When Au3 Ni4 Pd5 (space group P4/mmm, tetragonal) is calculated with r2SCAN, the formation energy per atom is -0.03 eV per atom.
When AlMoO3 (space group P21/m) is calculated with r²SCAN+U, the formation energy per atom is -2.57 eV per atom.
When Rh2FeGa (space group Cmcm) is calculated with r2SCAN, the formation energy per atom is -0.51 eV per atom.
When Be1 Cd2 Hg1 Te4 (space group P2$_{1}$, monoclinic) is calculated with r²SCAN+rVV10, the formation energy per atom is -0.39 eV per atom.
When Ni2MoO5 (space group P1) is calculated with r²SCAN+U, the formation energy per atom is -1.51 eV per atom.
We ran r²SCAN+rVV10 on Be1 Sb2 Si2 (space group C2/c, monoclinic) and found that its formation energy per atom is 0.05 eV per atom.
We ran r2SCAN on Ga1 Ir1 Mn4 (space group P2$_{1}$/m, monoclinic) and found that its formation energy per atom is -0.31 eV per atom.
When Cr2 Lu3 Si3 (space group Cmcm, orthorhombic) is calculated with r2SCAN, the formation energy per atom is -0.63 eV per atom.
We ran r2SCAN on Ba3 Mg1 O4 (space group P$\bar{6}$m2, hexagonal) and found that its formation energy per atom is -2.60 eV per atom.
We ran r²SCAN+U on Ba1 Co2 Ge1 O6 (space group Cmcm, orthorhombic) and found that its formation energy per atom is -1.92 eV per atom.
When LiY2TaS6 (space group P21/c) (no spin) is calculated with r²SCAN+rVV10, the formation energy per atom is -1.83 eV per atom.
We ran r²SCAN+U on Fe1 Ga4 Na1 O8 (space group Pm, monoclinic) and found that its formation energy per atom is -2.06 eV per atom.
When Co5Ge (space group C2/m) is calculated with r2SCAN, the formation energy per atom is 0.01 eV per atom.
When Mo1 O1 Ta1 (space group C2, monoclinic) is calculated with r2SCAN, the formation energy per atom is -1.34 eV per atom.
When GaRuO3 (space group P2/c) is calculated with r2SCAN, the formation energy per atom is -1.49 eV per atom.
When C1 Cr1 Ta1 (space group P4/nmm, tetragonal) is calculated with r2SCAN, the formation energy per atom is -0.43 eV per atom.